Na3InZrSiO4(PO4)2 (Cc) by r2SCAN -> density 3.40 g/cm³, energy above competing phases 43 meV/atom, cohesive energy 5.49 eV/atom
Mg2AsF (Pmmn) by r2SCAN -> density 3.57 g/cm³, energy above competing phases 143 meV/atom, cohesive energy 3.58 eV/atom
LiSnCl3 (lithium trichlorostannate) (R3c) by HSE06 -> theoretical band gap 4.7 eV
strontium vanadium oxide Sr2V3O9 (Cc) by HSE06 -> magnetic moment 0.0 μB per atom
CdGa4As4S (R3m) by a photovoltaic cell's simulation (drift-diffusion, with HSE06's gap and AMSET on r2SCAN's bands) -> cell efficiency under the laser at 450 nm 32.0 %, fill factor under the laser at 450 nm 84 %, short-circuit current per watt under the laser at 450 nm 361 mA/W, open-circuit voltage under the laser at 450 nm 1.05 V
LiAlSeS (Pmm2) by r2SCAN+rVV10 -> bulk modulus 50 GPa
potassium chloride KCl5 (P-1), (011) surface plane by r2SCAN+rVV10 -> surface energy 0.2 J/m²
Rh7Pt (Fm-3m), (110) surface by r2SCAN -> work function 4.8 eV
magnesium vanadium oxide Mg4VO5 (I4/m) by HSE06 -> volume 9 Å³ per atom
Rb2CeO3 (Cmc21) by HSE06 -> theoretical least direct gap 4.04 eV, density 4.55 g/cm³, energy above competing phases 19 meV/atom; vs experiment: Rb2CeO3 (high-temperature, α-NaFeO2 type, R-3m): density = 4.94 g/cm³ (powder)
barium manganese oxide Ba2MnO3 (C2/c) by HSE06 -> theoretical least direct gap 3.53 eV, density 5.88 g/cm³, energy above competing phases -11 meV/atom
As16S17 (20-1) surface (P2) by r2SCAN+rVV10 -> surface energy 0.2 J/m²
Sr2MgWO6 (strontium magnesium tungstate) (I4/m) by AFQMC on cohesion (with the RPA's size correction) -> cohesive energy by AFQMC 6.03 eV per atom, share of the cohesive energy that comes from correlation 40 %
lithium copper telluride LiCuTe (P4/nmm) by r2SCAN -> formation energy -0.5 eV per atom
TaAs (tantalum monoarsenide) (I41md) by r2SCAN+DMFT at 600 K with a fixed double counting, paramagnetic -> paramagnet's gap by DMFT 0.0 eV, largest instantaneous local moment along one axis by DMFT 1.65 μB, paramagnet's largest lasting local moment along one axis by DMFT 0.05 μB
sodium holmium chloride NaHoCl4 (P-1), (011) surface plane by r2SCAN+rVV10 -> surface energy 0.3 J/m²